DFT results

Compound & Space group & System & Functional & Remark & Result \\
\hline
gadolinium-doped wurtzite AlN (16.7% of cation sites) & - & (0001) film at -1% biaxial strain, one quasi-random Al40Gd8N48 cell, uniform polarization reversal through the layered hexagonal structure & LDA & the same calculation in r2SCAN+rVV10 missed its lab check; real films switch at far lower fields & intrinsic coercive field for forward switching, from the steepest slope of the energy path 38.7 MV/cm; intrinsic coercive field from the maximum slope of the switching path, backward 37.8 MV/cm \\
Pca2_1 Hf0.5Zr0.5O2:(Gd,Ga) with 6.25% Gd and 6.25% Ga on the cation sublattice and 3.12% charge-compensating V_O on the O sublattice & - & stress-free, one quasi-random Hf14Zr14Gd2Ga2O62 cell, single domain, axis 1 the long one and 3 along the polarization as counted from fluorite & HSE06 & not checked against measurements & second-order elastic constant C11 322 GPa; second-order elastic constant C22 391 GPa; second-order elastic constant C33 385 GPa; second-order elastic constant C23 129 GPa; second-order elastic constant C13 101 GPa; second-order elastic constant C12 127 GPa \\
bare β-Si3N4(0001) & - & Al atom (bonded to 3 N of the surface) of reacted AlMe3 (split into Al (on N) and 3 × CH3 (on Si)), coverage 0.67 per nm² & r2SCAN+rVV10 & the surface is metastable, as it has a lower form; other products may be lower & bond length between adsorbate Al and surface N 1.87 Å; perpendicular height above the outermost heavy atom of the adsorbate-free substrate -0.4 Å \\
alpha-quartz SiO2 & P3221 & Al on Si's site next to F on O's site, charge -1, spin 1/2, about C1 symmetry, nucleus: O with 2 Si at 1.60 to 1.63 Å, 1.63 Å from the atom with the most spin & DD-PBE0 on HSE06 geometries & this charge is never the stable one & ¹⁷O hyperfine coupling (Axx + Ayy + Azz)/3 -41.1 MHz; anisotropic ¹⁷O hyperfine coupling constant b (A∥ = a + 2b) -5.06 MHz; ¹⁷O CQ -5.57 MHz; spin density integrated over the atom's Voronoi cell 0.032 electrons \\
[Ni(C8H4O4)(H2O)5] in aqueous solution & - & octahedral, triplet, ligand bound by 1 carboxyl O; ligand, in any protonation state: phthalate & B3LYP-D4/C-PCM with no outer waters & - & highest harmonic vibrational frequency 3826 cm^-1 \\
clean W(110) & - & HfCl4 adsorbed on a full inhibitor layer of (dimethylamino)trimethylsilane (bound by SiMe3(NMe2) → SiC5H14N* + ½ H2; 2.0 per nm²), 1.48 nm² cell & rev-vdW-DF2//r2SCAN+rVV10 & not checked against measurements; it binds more strongly between the inhibitors & molecular adsorption energy, E(surface + molecule) − E(surface) − E(molecule) -0.33 eV \\
clean Ru(0001) & - & reaction HfCl4 → HfCl3* + Cl* at a full inhibitor layer of trichloro(propyl)silane (bound by Si(nPr)Cl3 → SiC3H7Cl* + 2 Cl*; 1.3 per nm²), less one molecule per cell,, 1.57 nm² cell & r2SCAN+rVV10 & not checked against measurements; the inhibitors move aside, over an unknown barrier & final-state energy with products adsorbed, relative to reactants at infinite separation -2.97 eV \\
BN* → B* + N* on Al-terminated γ-TiAl(110) & - & - & harmonic transition-state theory on optB88-vdW//rev-vdW-DF2 & the same calculation in rev-vdW-DF2 missed its lab check on barriers & lg(k_fwd/s⁻¹) at 200 °C 5.3; lg(k_fwd/s⁻¹) at 300 °C 6.7; lg(k_fwd/s⁻¹) at 400 °C 7.7; log10 of the site-normalized backward rate constant in s⁻¹ at unit coverages, 300 °C 4.8 \\